RPBE ΔSCF on r2SCAN+rVV10 geometries gives an F atom (bonded to Ti, and to Ir of the surface; F-Ti 2.08 Å, F-surface Ir 2.06 Å) of intact adsorbed TiF4 on Ir(111) with a quarter monolayer of O adsorbed at fcc hollows in a (2×2) pattern (adsorbed at a surface density of 0.98 × 10¹⁴ per cm²) (remark: not checked against measurements; partly dissociated, with a bond stretched by over 18%; a bond of the surface opens) a F 1s binding energy shift relative to F bonded to Ti in gas-phase TiF4 (work function of the adsorbate-free surface added) of -3.99 eV.

PBEsol ΔSCF on r2SCAN+rVV10 geometries predicts that an F atom (bonded to Ge of the surface) of reacted NF3 (split into FN (on Ge and Si), F (on Si) and F (on Ge)) on bare Si0.5Ge0.5(100) slab with surface dimers buckled in a p(2 × 2) pattern (adsorbed at a surface density of 0.82 × 10¹⁴ per cm²) (remark: not checked against measurements; one random arrangement of the alloy; other products may be lower) has a F 1s binding energy shift relative to F bonded to N in gas-phase NF3 of -5.62 eV.

RPBE ΔSCF on r2SCAN+rVV10 geometries predicts that an F atom (in F5W; bonded to W, and to Co of the surface; F-W 1.95 Å, F-surface Co 2.14 Å; one of 2 alike) of the adsorbed product of the step WF6 → WF5* + F* on pristine Co(0001) (adsorbed at a surface density of 1.19 × 10¹⁴ per cm²) (remark: not checked against measurements; the product may have lower forms) has a F 1s binding energy shift relative to F bonded to W in gas-phase WF6 (work function of the adsorbate-free surface added) of -4.01 eV.

HSE06 ΔSCF on r2SCAN+rVV10 geometries gives an F atom (bonded to Ta; F-Ta 1.88 Å; one of 4 alike) of intact adsorbed TaF5 on H/Si(111) (1 ML, one H on each top Si) (adsorbed at a surface density of 0.87 × 10¹⁴ per cm²) (remark: not checked against measurements) a F 1s chemical shift referenced to gas-phase TaF5, mean of 5 F bonded to Ta of -2.61 eV.